Calculated properties

[RPBE on rescaled r2SCAN geometries] N₆Ta₅ (space group P6₃/mcm), C bound to the N vacancy (remark: not checked against measurements; the real crystal is probably full of vacancies, unlike this ideal one): log10 of the vacancy-to-host-atom ratio at which half of the carbon is trapped at 100 °C = -68.9, log10 of the vacancy-to-host-atom ratio at which half of the carbon is trapped at 400 °C = -38.3, log10 of the vacancy-to-host-atom ratio at which half of the carbon is trapped at 800 °C = -24.2
[PBEsol on rescaled r2SCAN geometries] WSi₂ (tungsten disilicide) (space group I4/mmm), C bound to the Si vacancy (remark: not checked against measurements): log10 of the vacancy-to-host-atom ratio at which half of the carbon is trapped at 100 °C = -39.8, log10 of the vacancy-to-host-atom ratio at which half of the carbon is trapped at 400 °C = -22.1, log10 of the vacancy-to-host-atom ratio at which half of the carbon is trapped at 800 °C = -14.0
[RPBE on rescaled r2SCAN geometries] TiSi₂ (titanium disilicide) (space group Cmcm), C bound to the Si vacancy, energetically most favorable Si site (remark: not checked against measurements): log10 of the vacancy-to-host-atom ratio at which half of the carbon is trapped at 100 °C = -15.0, log10 of the vacancy-to-host-atom ratio at which half of the carbon is trapped at 400 °C = -8.8, log10 of the vacancy-to-host-atom ratio at which half of the carbon is trapped at 800 °C = -5.9
[r2SCAN] Mo₃Si (trimolybdenum silicide) (space group Pm-3n), C bound to the Mo vacancy (remark: not checked against measurements): log10 of the vacancy-to-host-atom ratio at which half of the carbon is trapped at 100 °C = -31.5, log10 of the vacancy-to-host-atom ratio at which half of the carbon is trapped at 400 °C = -17.8, log10 of the vacancy-to-host-atom ratio at which half of the carbon is trapped at 800 °C = -11.5
[r2SCAN] RuO₂ (ruthenium dioxide) (space group P4₂/mnm), C bound to the Ru vacancy (remark: not checked against measurements; run without spin, though r2SCAN would give the crystal moments): log10 of the vacancy-to-host-atom ratio at which half of the carbon is trapped at 100 °C = -57.5, log10 of the vacancy-to-host-atom ratio at which half of the carbon is trapped at 400 °C = -32.1, log10 of the vacancy-to-host-atom ratio at which half of the carbon is trapped at 800 °C = -20.3